Calculated properties

cementite-type nickel carbide was studied in r2SCAN meta-GGA, where its formation energy from the elements equals 0.11 eV per atom. When Ni3C (R-3c) is measured, the formation enthalpy is 9.2 kcal/mol (298 K).
Within r2SCAN meta-GGA, Cs2TeF6 (P63mc) is found to have a formation energy from the elements of -2.66 eV per atom.
Within r2SCAN meta-GGA, Mg8IrGa2 (C2/m) is found to have a formation energy from the elements of -0.20 eV per atom.
CaNi3Cu2 (P6/mmm) was studied in r2SCAN meta-GGA, where its formation energy from the elements equals -0.09 eV per atom.
Ru4InSn6 (I-42m) was studied in r2SCAN meta-GGA, where its formation energy from the elements equals -0.10 eV per atom.
Within r2SCAN meta-GGA, VSi2 (Fddd) is found to have a formation energy from the elements of -0.44 eV per atom. As measured, VSi2 (P6222) has a formation enthalpy of -30 kcal/mol (298 K).
Ti3VRu4 (Pmmm) was studied in r2SCAN meta-GGA, where its formation energy from the elements equals -0.70 eV per atom.
Within r2SCAN+rVV10, Rb2Pb2AsP (P3m1) is found to have a formation energy from the elements of -0.41 eV per atom.